Simulation summary

When V3Al (Cmcm) is calculated with vdW-DF-cx (remark: doubtful: it includes the strain energy of another functional's geometry), the energy relative to the P63/mmc structure is -94.19 meV/atom.